Simulation summary

CCSD(T) at the basis limit predicts that the formation of H3Si–InCl–OH from InCl and H3Si–OH by insertion has a well depth of the reactant complex of 39.16 kJ/mol, a barrier to insertion of 171.85 kJ/mol and a reaction energy ΔE of 91.82 kJ/mol.